Y₃Zn₈In (R3m, no. 160) was studied in r²SCAN, where its 4d-projected electron count per Y site in the occupied bands equals 2.7, its centre of gravity of the occupied Y 4d states with respect to the Fermi energy equals -2.13 eV, its 3d-projected electron count per Zn site in the occupied bands equals 10, its centre of gravity of the occupied Zn 3d states with respect to the Fermi energy equals -7.58 eV, its 5s-projected electron count per In site in the occupied bands equals 1.4 and its centre of gravity of the occupied In 5s states with respect to the Fermi energy equals -5.97 eV.
Within r²SCAN+U, Ba₃Co₂O₈ (R3̄m, no. 166) is found to have a 5p-projected electron count per Ba site in the occupied bands of 5.9, an occupied Ba 5p band centre relative to the VBM of -11.05 eV, a 3d-projected electron count per Co site in the occupied bands of 6.9, an occupied Co 3d band centre relative to the VBM of -4.33 eV, a 2p-projected electron count per O site in the occupied bands of 5.0 and an occupied O 2p band centre relative to the VBM of -2.78 eV.
Within r²SCAN+rVV10, PdPTe (Pbcn, no. 60) is found to have a 5p-projected electron count per Te site in the occupied bands of 4.1 and an occupied Te 5p band centre relative to the VBM of -3.02 eV.
TiCrSi (P6̄2m, no. 189) was studied in r²SCAN, where its 3d-projected electron count per Ti site in the occupied bands equals 3.0, its centre of gravity of the occupied Ti 3d states with respect to the Fermi energy equals -2.16 eV, its 3d-projected electron count per Cr site in the occupied bands equals 5.2, its centre of gravity of the occupied Cr 3d states with respect to the Fermi energy equals -2.28 eV, its 3p-projected electron count per Si site in the occupied bands equals 3.1 and its centre of gravity of the occupied Si 3p states with respect to the Fermi energy equals -3.68 eV.
ScTiIr (Pnma) was studied in r²SCAN, where its 3d-projected electron count per Sc site in the occupied bands equals 1.8, its centre of gravity of the occupied Sc 3d states with respect to the Fermi energy equals -2.03 eV, its 3d-projected electron count per Ti site in the occupied bands equals 2.9, its centre of gravity of the occupied Ti 3d states with respect to the Fermi energy equals -2.00 eV, its 5d-projected electron count per Ir site in the occupied bands equals 8.0 and its centre of gravity of the occupied Ir 5d states with respect to the Fermi energy equals -3.16 eV.
Within r²SCAN, Nb₁₅W (Cmmm, no. 65) is found to have a 4d-projected electron count per Nb site in the occupied bands of 4.2, a centre of gravity of the occupied Nb 4d states with respect to the Fermi energy of -1.68 eV, a 5d-projected electron count per W site in the occupied bands of 4.9 and a centre of gravity of the occupied W 5d states with respect to the Fermi energy of -1.88 eV.
Within r²SCAN, LaGa₄Am₃O₁₂ (Pm, no. 6) is found to have a 2p-projected electron count per O site in the occupied bands of 4.9 and an occupied O 2p band centre relative to the VBM of -3.90 eV.
NaLaRhH5 (P4/nmm) was studied in r²SCAN, where its 5d-projected electron count per La site in the occupied bands equals 1.9, its occupied La 5d band centre relative to the VBM equals -2.89 eV, its 4f-projected electron count per La site in the occupied bands equals 0.2, its occupied La 4f band centre relative to the VBM equals -2.55 eV, its 4d-projected electron count per Rh site in the occupied bands equals 8.2 and its occupied Rh 4d band centre relative to the VBM equals -3.56 eV.